- CaCo2Ge (P63/mmc): a learned potential, on a structure that the potential relaxed and DFT didn't MLIP-relaxed volume (no DFT relaxation) 18.35 Å3/atom, formation energy from a machine-learning potential on its own relaxed structure without DFT relaxation -0.221 eV atom⁻¹, ΔE_MLIP vs. competing phases (MLIP-relaxed, not DFT-relaxed) 142 meV/atom
- LiHf2O3(BO3) (P21/c): DFT (r2SCAN) formation energy -3.26 eV atom⁻¹
- IrSb2O5 (Pc): r2SCAN+rVV10 cell volume per atom 12.4 Å3/atom
- tetragonal SrCaFe3RuSi4 (P4/nmm): DFT (r2SCAN) cell volume per atom 17.1 Å3/atom
- orthorhombic Si3S4 (P2_12_12_1): r2SCAN+rVV10 cell volume per atom 24.4 Å3/atom
- monoclinic ZnAuF3 (P2_1/m): DFT (r2SCAN) computed bandgap 0.92 eV
- trigonal BaGeIrO6 (P312): DFT (r2SCAN) rigidity modulus 43 GPa, elastic modulus (E) 114 GPa
- rhombohedral AgCo2InTe6 (R-3m): r2SCAN+rVV10 ρ_calc 7.51 g/cm^3, formation energy with respect to competing phases 144 meV/atom, cohesive energy E_c 3.18 eV atom⁻¹, density of states at the Fermi level 0.38 per eV per atom
- orthorhombic CaTaCu2As3 (P222_1): DFT (r2SCAN) computed bandgap 0.00 eV
- tetragonal SrI2Br4 (I4_1/a): r2SCAN+rVV10 rigidity modulus 9 GPa, elastic modulus (E) 24 GPa
- orthorhombic CuGa2Si2N5 (Cmc2_1): DFT (r2SCAN) cell volume per atom 10.4 Å3/atom
- monoclinic MgRu2Te5 (P2_1/c): r2SCAN+rVV10 magnetic moment per atom 0.00 Bohr magnetons per atom